First-principles data

Ti4V2Ge5 (space group Ibam) / GGA-PBEsol / calculated band gap 0.00 eV
GaIn₃S₄ (space group #8) / TPSSh / calculated band gap 1.58 eV
Mn3Sn (space group P63/mmc), at 6 GPa / HSE12s / calculated band gap 0.00 eV
Pt₃PdGe₈ (space group #221) / PBEsol+SOC / calculated band gap 0.00 eV
matlockite-type gadolinium oxychloride, +3% [001] uniaxial strain / B3LYP / calculated band gap 6.19 eV
MgHf2C (space group R3m) / HISS / calculated band gap 0.00 eV
Zr2Nb2AlGa (space group Imma) / GGA-PBEsol / calculated band gap 0.00 eV
Li2CdGeSe3Te (space group Cm) / TPSSh / calculated band gap 1.81 eV
NbIr2Al3 (space group P4/mmm), on the lattice of NbNi2Al3 / r²SCAN / calculated band gap 0.00 eV
MnMoAs (space group #129), -1.5% [100] uniaxial strain / PBEsol+DMFT / calculated band gap 0.00 eV
B8 barium oxide / LDA / calculated band gap 2.32 eV [observed: BaO (rocksalt, Fm-3m): band gap = 4.0 eV]
Na2Mn3Cl8 (space group R-3m), spins up-up-down / GGA-PBEsol / calculated band gap 1.81 eV